Simulation summary

optB88-vdW//r²SCAN+rVV10 predicts that the reaction C2F3O* + H2 → C2HF3O + H* at a full inhibitor layer of CF3COOH (bound by CF3COOH → C2OF3* + O* + ½ H2; 3.9 per nm²) on bare Mo(110) (1.54 nm² cell) (remark: r2SCAN+rVV10 missed its lab check on layers' densities and losses; a lower path may exist) has a transition-state energy (relative to the separated reactants) of 0.32 eV and a largest barrier from a minimum on the path itself of 0.10 eV.
r²SCAN+rVV10 predicts that the reaction AlCl3 → AlCl2* + Cl* at a full inhibitor layer of aniline (bound by aniline → C6H6N* + ½ H2; 5.4 per nm²) on bare Cu(111) (1.48 nm² cell) (remark: not checked against measurements; includes a rearrangement of the surface) has a reaction energy (from the separated reactants to the adsorbed products) of -0.74 eV.
r²SCAN+rVV10 predicts that the reaction [C6H7N]* + HfCl4 → [C6H7N]·HfCl4 at a full inhibitor layer of aniline (bound by aniline → aniline*; 3.3 per nm²) on non-crystalline HfO2 with an areal fluorine density of 6.7 atoms nm⁻² (supercell area of 1.19 nm²) (remark: an unconfirmed saddle; one patch of a glass that a learned potential made; the slab has a lower form) has a reacting Hf-N distance at the transition state (shorter of two) of 3.49 Å and a reacting Hf-N distance at the transition state (longer of two) of 3.64 Å.
transition-state theory on rev-vdW-DF2//r²SCAN+rVV10 predicts that the reaction [C6H6N]* + Ru(EtCp)(NC4H4) → EtCp* + [C6H6N]Ru(NC4H4) (Ru(EtCp)(NC4H4) = (ethylcyclopentadienyl)(pyrrolyl)ruthenium) at a full inhibitor layer of aniline (bound by aniline → C6H6N* + ½ H2; 4.5 per nm²) on pristine (100) surface of TiN (cell footprint 1.78 nm², gas pressure set to 10 Pa) (remark: not checked against measurements; from a constrained structure, not a true saddle; its electronic state is in doubt; with estimated vibrations) has a log10 of the rate constant of the reaction from the adsorbed state in s⁻¹ (250 °C) of -51.3.